HgGaSbSe in R3m, No. 160 was studied in r2SCAN, where its single-crystal elastic constant C44 equals 21.80 GPa, its Poisson's ratio (Voigt–Reuss–Hill average) equals 0.293, its polycrystalline longitudinal elastic wave velocity v_l equals 3.516 km/s, its transverse wave speed c_T in a polycrystalline solid equals 1.903 km/s and its Debye temperature from elastic constants equals 205.4 K.
Within MACE-MPA-0 (machine-learned potential), YSc4InN6 in P3m1 is found to have a single-crystal elastic constant C44 of 119.5 GPa, a Poisson's ratio (Voigt–Reuss–Hill average) of 0.211, a polycrystalline longitudinal elastic wave velocity v_l of 8.187 km/s, a transverse wave speed c_T in a polycrystalline solid of 4.952 km/s and a Debye temperature from elastic constants of 705.8 K.
HfPdCuIn in F-43m, No. 216 was studied in PBEsol, where its single-crystal elastic constant C44 equals 80.04 GPa, its Poisson's ratio (Voigt–Reuss–Hill average) equals 0.370, its polycrystalline longitudinal elastic wave velocity v_l equals 4.244 km/s, its transverse wave speed c_T in a polycrystalline solid equals 1.928 km/s and its Debye temperature from elastic constants equals 254.3 K.
Within SevenNet-l3i5 (machine-learned potential), InCdTiCl6 in P312, No. 149 is found to have a single-crystal elastic constant C44 of 5.42 GPa, a Poisson's ratio (Voigt–Reuss–Hill average) of 0.352, a polycrystalline longitudinal elastic wave velocity v_l of 2.803 km/s, a transverse wave speed c_T in a polycrystalline solid of 1.341 km/s and a Debye temperature from elastic constants of 145.1 K.
FeIn3 in P4_2/mnm, No. 136 was studied in PET-OMat-S (machine-learned potential), where its single-crystal elastic constant C44 equals 52.83 GPa, its Poisson's ratio (Voigt–Reuss–Hill average) equals 0.278, its polycrystalline longitudinal elastic wave velocity v_l equals 4.065 km/s, its transverse wave speed c_T in a polycrystalline solid equals 2.255 km/s and its Debye temperature from elastic constants equals 270.1 K.
Pd5Li2Sb in I4/mmm, No. 139 was studied in PET-OMat-S (machine-learned potential), where its single-crystal elastic constant C44 equals 58.67 GPa, its Poisson's ratio (Voigt–Reuss–Hill average) equals 0.349, its polycrystalline longitudinal elastic wave velocity v_l equals 3.916 km/s, its transverse wave speed c_T in a polycrystalline solid equals 1.888 km/s and its Debye temperature from elastic constants equals 256.4 K.
Within PET-OMat-S (machine-learned potential), V5Ga4 in I4/mmm, No. 139 is found to have a single-crystal elastic constant C44 of 73.29 GPa, a Poisson's ratio (Voigt–Reuss–Hill average) of 0.329, a polycrystalline longitudinal elastic wave velocity v_l of 5.281 km/s, a transverse wave speed c_T in a polycrystalline solid of 2.665 km/s and a Debye temperature from elastic constants of 366.4 K.
Sc2SbBi in R-3m, No. 166 was studied in PET-OMat-S (machine-learned potential), where its single-crystal elastic constant C44 equals 42.12 GPa, its Poisson's ratio (Voigt–Reuss–Hill average) equals 0.293, its polycrystalline longitudinal elastic wave velocity v_l equals 3.856 km/s, its transverse wave speed c_T in a polycrystalline solid equals 2.086 km/s and its Debye temperature from elastic constants equals 232.3 K.
ordered GeS0.25Se0.5Te0.25 in R3m, No. 160 was studied in PET-MAD-S 1.6 (machine-learned potential), where its single-crystal elastic constant C44 equals 33.77 GPa, its Poisson's ratio (Voigt–Reuss–Hill average) equals 0.215, its polycrystalline longitudinal elastic wave velocity v_l equals 3.426 km/s, its transverse wave speed c_T in a polycrystalline solid equals 2.064 km/s and its Debye temperature from elastic constants equals 235.2 K.
Within PET-OMAD-S (machine-learned potential), HfV3Al2C2 in P3m1, No. 156 is found to have a single-crystal elastic constant C44 of 125.2 GPa, a Poisson's ratio (Voigt–Reuss–Hill average) of 0.216, a polycrystalline longitudinal elastic wave velocity v_l of 6.729 km/s, a transverse wave speed c_T in a polycrystalline solid of 4.049 km/s and a Debye temperature from elastic constants of 570.6 K.
fluorite-type CoSi2 in Fm-3m, No. 225 was studied in LDA, where its single-crystal elastic constant C44 equals 98.70 GPa, its Poisson's ratio (Voigt–Reuss–Hill average) equals 0.329, its polycrystalline longitudinal elastic wave velocity v_l equals 7.683 km/s, its transverse wave speed c_T in a polycrystalline solid equals 3.881 km/s and its Debye temperature from elastic constants equals 561.5 K. Experimentally, it has a C44 of 84 GPa (single crystal, 298 K, ultrasonic) and a Debye temperature of 510 K.
Within SevenNet-0 (machine-learned potential), RbLiMgSe2 in I-4m2, No. 119 is found to have a single-crystal elastic constant C44 of 4.93 GPa, a Poisson's ratio (Voigt–Reuss–Hill average) of 0.293, a polycrystalline longitudinal elastic wave velocity v_l of 3.134 km/s, a transverse wave speed c_T in a polycrystalline solid of 1.696 km/s and a Debye temperature from elastic constants of 187.7 K.